Calculations on a Be–Hf defect pair (Be_Ga–Hf_Ga) in beta-Ga2O3 (charge +1, spin 1/2, on the Ga site with 4 O at a mean 1.84 Å and the Ga site with 6 O at a mean 2.00 Å, about C1 symmetry, nucleus: Be with 4 O at 1.60 to 1.87 Å, part of the defect, 1.87 Å from the atom with the most spin) with DFT-HSE06 yield a principal ⁹Be hyperfine coupling smallest in magnitude of 0.37 MHz, a principal hyperfine value of Be-9, middle in magnitude of 3.90 MHz and a largest in absolute value of the three ⁹Be principal hyperfine couplings of 3.99 MHz.
Calculations on a Be–vacancy defect pair (Be_C–V_C) in diamond (C) (charge -3, spin 1/2, about Cs symmetry, nucleus: Be with 3 C at 1.78 to 1.82 Å, part of the defect, 2.2 Å from the atom with the most spin) with DFT-HSE06 yield a principal ⁹Be hyperfine coupling smallest in magnitude of 6.24 MHz, a principal hyperfine value of Be-9, middle in magnitude of 7.24 MHz and a largest in absolute value of the three ⁹Be principal hyperfine couplings of 8.34 MHz.
Calculations on a Be–Mg defect pair (Be_Si–Mg_Si) in 4H-SiC (space group P63mc, hexagonal) (4H polytype, charge 0, spin 1, on the hexagonal site of Si and the hexagonal site of Si, about C1 symmetry, nucleus: Be with 3 C at 1.79 to 1.82 Å, part of the defect, 3.6 Å from the atom with the most spin) with DFT-HSE06 (remark: may be spin-contaminated) yield a principal ⁹Be hyperfine coupling smallest in magnitude of 0.57 MHz, a principal hyperfine value of Be-9, middle in magnitude of -0.65 MHz and a largest in absolute value of the three ⁹Be principal hyperfine couplings of -1.52 MHz.